Within PET-OMAD-S (machine-learned potential), Sc₂PBi (R3m) is found to have a ΔEf of -1.11 eV per atom.
Within PET-OMat-S (machine-learned potential), As_Si in Co₃Si (P6₃/mmc) (1 out of 6) is found to have a ΔE_sub of 1.17 eV.
Within DFT-PBEsol, Sc₁₀CoNi (P-1) is found to have a ΔEf of -0.12 eV per atom.
ordered Sn₀.₇₅Ge₀.₂₅S₀.₂₅Se₁.₇₅ (Cm) was studied in PET-MAD-S 1.6+D3(BJ) (machine-learned potential), where its V/N equals 24.9 Å^3/atom.
Within vdW-DF-cx, ordered PbSnMg₀.₅Cd₀.₅Se₃ (C2) (remark: doubtful: it includes the strain energy of another functional's geometry) is found to have a ΔEf of -0.68 eV per atom.
Within DFT-PBEsol, the (11-20) surface of ZnAlAsSe (R3m) (6.0 Å film) is found to have a surface energy of 0.65 J/m².
the (010) ordered Cd₀.₈Zn₀.₂S₀.₈Se₀.₂ surface (Imm2) (8.1 Å slab) was studied in DFT-HSE06, where its surface energy equals 0.37 J/m².
Within SG4, the (110) Ag₂BiSbSe₄ surface (Imma) (8.6 Å slab) is found to have an EA of 4.21 eV.
TiNbFe4 (F-43m) was studied in PBEsol+DMFT, where its max. long-lived d moment (PM state) equals 0.819 μB and its largest instantaneous d-shell magnetic moment equals 1.996 μB.
Ag substituting for Zn (site 6 of 6) in ZnO (P3m1) (16.7% Ag) was studied in revTPSS, where its calculated energy of the lowest unoccupied state relative to the highest occupied state equals 0.000 eV.
Neutral Nᵢ in Ta₂V₃Mo (R-3m) (24 atoms per supercell) was studied in DFT-HSE06, where its density of states N(E) averaged over approximately EF ± 0.4 eV equals 0.364 states/eV per atom.
Neutral Cu_Sr in SrCuBiS₃ (Cmcm) (36-site supercell, all Δμ = 0 relative to the elemental phases) was studied in r2SCAN+rVV10, where its formation energy equals 5.94 eV.